Q: What does vdW-DF-cx give for fluorite-type PtGa₂ (space group Fm-3m) (+0.8% isotropic strain within the (001) plane) (remark: without LO-TO splitting)?
A: The highest optical phonon frequency at Γ is 191 cm^-1.

Task: estimate the GFN1-xTB (tight binding) result for Si₇C₆Ge (space group R3m) (remark: without LO-TO splitting).
Answer: highest optical phonon frequency at Γ 782 cm^-1

Q: What does MACE-MPA-0 (machine-learned potential) give for BaSrZr₂O₆ (space group Amm2) (-1% isotropic strain within the (001) plane)?
A: The E_strained − E_unstrained is 2.721 meV atom⁻¹ and the mean biaxial stress (tension positive) is -2.926 GPa.

Task: estimate the r²SCAN result for MgCd₂ZnSe₄ (space group Pmmm) (under 3 GPa).
Answer: volume 20.7 Å3/atom